Computed values

AgGeSeS2 (space group #12), nanosheet, number of layers: 1 by r²SCAN => work function 5.70 eV
(100)-oriented ordered Sc2S0.5Te2.5 surface (space group #12), 8.4-Å-thick slab by r²SCAN => work function 4.96 eV
B2 ScZn (space group Pm-3m), (110) surface, 9.3 Å film by GGA-PBEsol => work function 3.86 eV
(10-10)-oriented Hf3Ir3GaGe2 surface (space group #189), 16.9-Å-thick slab by r²SCAN => work function 4.12 eV
MnBiO4, (110) thin film, approximately 8 Å thick, indexed in the ordered unit cell, with Se on the outermost O sites by DFT-LDA => work function 5.27 eV
(010)-oriented Ca3Ir2Ge4 surface (space group #12), 8.6-Å-thick slab by GGA-PBEsol => work function 3.98 eV
ordered Hf0.5Zr0.5Ag, (110) thin film, thickness ≈ 7 Å, Lu substituted for the outermost Zr by GGA-PBEsol => work function 4.05 eV
NpPd2Si2 (space group I4/mmm), (100) surface, 6.0 Å film by r²SCAN (remark: not the ground state) => work function 4.00 eV
Zr4NiGe (space group I422), (100) surface, 6.5 Å film by HSE => work function 2.87 eV
(110)-oriented TaMn2Ge surface (space group #225), 10.4-Å-thick slab by GGA-PBEsol => work function 4.54 eV
(110)-oriented LaAuSn surface (space group #216), 12.2-Å-thick slab by GGA-PBEsol => work function 3.44 eV
Mo4ReS8Se2 (space group Cm), sheet, 2 layers by r²SCAN+D3(BJ)+SOC => work function 4.20 eV
OsAl, (110) thin film, ~11 Å thick by WC => work function 5.00 eV
PtTe5, (100) thin film, ~10 Å thick by HSE12s+SOC => work function 4.86 eV
MnIr2Al4, (0001) film, about 13 Å thick (on the ordered crystal's own axes), with In for the outermost Al by r²SCAN+SOC => work function 4.00 eV
BaCu2In (space group R-3m), (11-20) surface, 4.5 Å film by r²SCAN+SOC => work function 3.03 eV
(10-10)-oriented Fe5Si surface (space group #164), 10.2-Å-thick slab by r²SCAN => work function 4.21 eV
(101)-oriented Y3RuNi2 surface (space group #123), 12.7-Å-thick slab by r²SCAN => work function 3.27 eV
Ba2Zn, (110) thin film, thickness ≈ 12 Å, Sr substituted for the outermost Ba by GGA-PBEsol => work function 2.74 eV
(010)-oriented HfZrCoSi2 surface (space group #12), 3.8-Å-thick slab by r²SCAN => work function 4.32 eV
(010)-oriented La6C2N surface (space group #12), 3.6-Å-thick slab by r²SCAN => work function 2.41 eV
(010)-oriented BaCuSn surface (space group #12), 4.4-Å-thick slab by HSE => work function 2.42 eV
V3Te2 (space group #139), nanosheet, 2 layers thick by r²SCAN+rVV10 => work function 4.01 eV
(311)-oriented fluorite-type PtSn2 surface, 5.8-Å-thick slab by GGA-PBEsol (remark: doubtful) => work function 4.49 eV